Computed values

r2SCAN meta-GGA run on NaMnCdGe2 (P21/m, No. 11) finished: transport spin polarization (negative if minority spins dominate) = 0.0 %, minimum directional plasma frequency = 0.88 eV, maximum directional plasma frequency ω_p,max = 4.04 eV, electron mean free path–resistivity product λρ_0 = 32.9 10⁻¹⁶ Ω m², resistivity times electron mean free path along the axis where the product is smallest = 16.6 10⁻¹⁶ Ω m², ρλ figure of merit along the least favorable axis = 257.8 10⁻¹⁶ Ω m²
r2SCAN+rVV10 run on TlRu3Te3 (P63/m, No. 176) finished: magnetic moment per atom = 0.00 μB per atom